DFT-HSE06 run on interstitial H in the near-interface region of the HfO₂/GaAs(110) system, 0.0 Å into the GaAs from interface 2, the lower (110) face of GaAs against HfO2, bonded to 1 H at charge +1, bonded to 1 Hf at charge -1 (remark: one site in one model; the defect moves or rebonds away from this site; this method missed its lab check) finished: trap energy ET − EV for the +1/-1 transition, with respect to the GaAs valence band = 0.90 eV, CTL (+1/-1) depth below the GaAs CBM = 0.35 eV, Et − Ev (+1/-1), a-HfO₂ = 4.00 eV, separation between the amorphous HfO₂ conduction-band edge and the +1/-1 trap level, EC − Et = 1.56 eV
HISS run on Ga vacancy near the interface of Al₂O₃ on the Ga-terminated surface of GaAs(001), 6.1 Å into the GaAs from interface 1, the upper cation-terminated (001) face of GaAs against Al2O3, at a site bonded to 4 As (remark: one site in one model; a metastable level in HSE06; the defect moves or rebonds away from this site; not converged with the cell's size; the same calculation in HSE06 missed its lab check) finished: trap energy ET − EV for the +1/0 transition, with respect to the GaAs valence band = 1.17 eV